Simulation summary

formula  symmetry  case  method  result
N4 Sc1 Ti2 Zr2  #12  -  r2SCAN  total magnetic moment per atom 0.0 Bohr magnetons per atom
Pt3 Ta1  #221  -  PBEsol  computed band gap 0.0 eV
Ag2 Hg2 S4 Si1 Te1  #4  -  r2SCAN  volume 25 Å^3/atom
Pd3 Te2  #72  spin polarization neglected  r2SCAN  ΔEf -0.3 eV/atom
C3 Hf2 Tl2 Zr2  #164  -  r2SCAN  computed band gap 0.0 eV
Ge2 K1 La1 S6 Se2 Sr2  #11  -  PBEsol, with faces that a learned potential relaxed and DFT didn't  nanoparticle formation energy ΔEf at a size of 5 nm, using slab models relaxed only with a machine-learned interatomic potential -1.260 eV/atom
Nb2 Pb1 S4  #166  -  r2SCAN+rVV10  volume 21 Å^3/atom
Cu1 O42 P12 Si5  #2  -  r2SCAN  ΔEf -2.3 eV/atom